DFT results

formula; symmetry; system; functional; result
monoclinic In₆P₂As₃Sb; P2/m; neutral As vacancy (site 1 of 2), 24-atom cell, from the pure elements; PET-OMAD-S (machine-learned potential); energy of formation 0.72 eV
monoclinic In₃NPSb; Cm; -; HISS; density of states within about 0.4 eV of the Fermi energy 0.086 states/eV per atom
tetragonal FeRhCu₂; I-4m2; Os-for-Fe substitution, 1 in 8; DFT (PBEsol); "unit cell dimension a 3.672 Å; unit cell dimension c 7.198 Å; mean dopant-site bond length (CN = 12) 2.592 Å; volume change per atom 0.695 %"
tetragonal SrRhGa; P4/nmm; (101) surface plane, 3.7 Å film; PBEsol+DMFT; "max. long-lived d moment (PM state) 0.017 Bohr magnetons; largest instantaneous d-shell magnetic moment 1.058 Bohr magnetons; quasiparticle mass renormalisation 1.039"
orthorhombic TiVO₄; Pmma; -; DFT (r2SCAN); "density of states within about 0.4 eV of the Fermi energy 0.226 states/eV per atom; spin polarization around the Fermi energy 99.55 %; maximum local spin moment 0.913 Bohr magnetons"
monoclinic CdZn₃S₄; Cm; neutral S vacancy (site 3 of 4), 32-atom cell, from the pure elements; r2SCAN+D3(BJ)-ATM; energy of formation 4.44 eV
trigonal Hf₂SnS₆; P-31m; 2D sheet, 3 layers; HSE06+D3; electron effective mass 0.36 m0
hexagonal Ti₂TaB₆; P6/mmm; Ga-for-B substitution, 1 in 18; DFT (r2SCAN); density of states within about 0.4 eV of the Fermi energy 0.226 states/eV per atom
AgIn3Sb2Te2; P-4m2; -; DFT (r2SCAN); "unit cell dimension a 4.608 Å; unit cell dimension c 13.06 Å"
monoclinic KHBrI; Pm; -; hybrid DFT (HSE06); "unit cell dimension a 4.940 Å; b-axis lattice constant 4.742 Å; unit cell dimension c 7.068 Å"
tetragonal NpFe₄Al₈; I4/mmm; -; DFT (LDA); "density of states within about 0.4 eV of the Fermi energy 1.120 states/eV per atom; spin polarization around the Fermi energy 33.48 %; maximum local spin moment 3.251 Bohr magnetons"
tetragonal Ti₄Fe₂PdPtSb₄; I-4; -; DFT (r2SCAN); volume per atom 18.3 Å3/atom
Cs2Tl3Cl5; C2/m; -; DFT (PBEsol); volume per atom 35.6 Å3/atom
monoclinic Hf₂PtS₂Te₂Se₂; Cm; -; r2SCAN+D3(BJ); volume per atom 25.5 Å3/atom
HgSe; Pmmn; (001) surface, 19.2 Å film; DFT (PBEsol); "avg. NN distance rNN 2.598 Å; geometric slab thickness excluding atomic radii 15.07 Å; shortest interatomic distance d_min 2.452 Å"
TaV3Te8; R-3m; sheet, 2 layers; TM; work function Φ 4.75 eV